(001)Si/SiO2 structure (model no. 3), Si atom (bonded to 1 H at 1.51 Å and 3 Si at 2.35 Å; bonded to the added H; 5.0 Å into the Si from the interface) at a Si vacancy with added 3 H (charge -1; 3.3 Å into the Si from the interface) in a stack by HSE06 ΔSCF (remark: atoms' shifts narrowly missed their lab check; one small model of the interface; the frozen core made Si's shifts 12% too large in test molecules) → core-level Si 2p binding-energy shift (relative to the same atom without the defect) -0.55 eV
SiO2/4H-SiC(11-20) interface, Si atom (bonded to 3 C at 1.89 to 1.94 Å and 1 Si at 2.43 Å; 1.5 Å from the defect's centre; 0.7 Å into the 4H-SiC from the interface) at an O vacancy (charge 0; 0.6 Å into the amorphous SiO2 from the interface) in a stack by r²SCAN ΔSCF on HSE06 geometries (remark: atoms' shifts narrowly missed their lab check; one small model of the interface; the frozen core made Si's shifts 12% too large in test molecules) → core-level Si 2p binding-energy shift (relative to the mean line inside the 4H-SiC without the defect) -0.09 eV
amorphous HfO2 on amorphous SiO2, Si atom (bonded to 4 O at 1.61 to 1.67 Å; 3.8 Å from the defect's centre; 0.8 Å into the amorphous SiO2 from the interface) at interstitial O (charge +2; 1.8 Å into the amorphous HfO2 from the interface) in a stack by r²SCAN ΔSCF on HSE06 geometries (remark: atoms' shifts narrowly missed their lab check; one small model of the interface; includes a wider rearrangement of the stack; atoms move off their sites; the frozen core made Si's shifts 12% too large in test molecules) → core-level Si 2p binding-energy shift (relative to the same atom without the defect) 0.63 eV